Calculated properties

According to MS2, the (112̄0) trigonal ordered Ga₀.₅In₀.₅As₀.₅Sb₀.₅ surface in P3m1 (8.7 Å thick layer) has an ionization potential of 5.05 eV.
According to HSEsol, the (112̄0) rhombohedral ordered Ga₀.₅Al₀.₅Sb surface in R3m (4.3 Å thick layer) has an ionization potential of 5.44 eV.
According to PBEsol+D3(BJ), an atomically thin sheet of trigonal SiSSe in P3m1 (layer count 2) (remark: doubtful) has an ionization potential of 6.01 eV.
At the GGA-PBEsol level, the (001) orthorhombic AlSc₂N₃ surface in Immm (18.3 Å thick layer) shows an ionization potential of 3.39 eV.
According to r²SCAN, the (100) monoclinic ordered Hf₀.₅Zr₀.₅O₂ surface in P2₁ (5.1 Å thick layer) has an ionization potential of 7.63 eV.
At the LDA level, the (112̄0) rhombohedral CdSiCTe surface in R3m (5.8 Å thick layer) shows an ionization potential of 5.43 eV.
At the GGA-PBEsol level, the (110) tetragonal YSc₂N₃ surface in I4/mmm (6.9 Å thick layer) shows an ionization potential of 3.21 eV.
According to GGA-PBE, the (10-10) surface of AlInO3 in P63/mmc (5.6 Å film) has an ionization potential of 6.13 eV.
According to LDA, an atomically thin sheet of PtSn₃S₂Se₆ (remark: doubtful) has an ionization potential of 6.02 eV.
At the PW91 level, the (100) orthorhombic HInO₂ surface in Pmn2₁ (5.0 Å thick layer) shows an ionization potential of 5.92 eV.
According to GGA-PBEsol, the (010) monoclinic ordered Ga₀.₇₅Al₀.₂₅P₀.₂₅As₀.₇₅ surface in Cm (7.9 Å thick layer) has an ionization potential of 5.16 eV.
At the RPBE+D3 level, a sheet of 4H-SnS2 in P63mc (4 layers) shows an ionization potential of 6.56 eV. Measurements on SnS2 (P-3m1) find an ionisation energy of 6.54 eV.